Calculated properties

hexagonal BaCaOTe [No. 186] by DFT (PBEsol) -> ΔE_f -2.1 eV per atom
monoclinic Ag2CdGeSeTe3 [No. 8] by OFR2 (remark: doubtful: it includes the strain energy of another functional's geometry) -> ΔE_f -0.2 eV per atom
tetragonal Be3ZnO4 [No. 121] by DFT (r2SCAN) -> ΔE_f -2.6 eV per atom
tetragonal InAuSb2 [No. 115] by TPSS (remark: doubtful: it includes the strain energy of another functional's geometry) -> ΔE_f 0.1 eV per atom
orthorhombic CuC4N3 [No. 46] by PET-OMat-S+D3(BJ) (machine-learned potential) -> ΔE_f 0.4 eV per atom
A15 Nb3Rh by SG4 -> ΔE_f -0.3 eV per atom
monoclinic Ba3SrAsSbBr2 [No. 6] by PET-MAD-S 1.6 (machine-learned potential) -> ΔE_f -1.9 eV per atom
orthorhombic TiVNb2N2 [No. 44] by PET-OMAD-S (machine-learned potential) -> ΔE_f -1.1 eV per atom
trigonal PdIr2Si2 [No. 164] by hybrid DFT (HSE06) -> ΔE_f -0.7 eV per atom
tetragonal TiAg2Zn [No. 139] by DFT (r2SCAN) -> ΔE_f 0.0 eV per atom
tetragonal ScAu2NiB [No. 123] by DFT (LDA) (remark: doubtful: it includes the strain energy of another functional's geometry) -> ΔE_f -0.2 eV per atom
trigonal MoWSe3Te [No. 156] by DFT (LDA) -> ΔE_f -0.5 eV per atom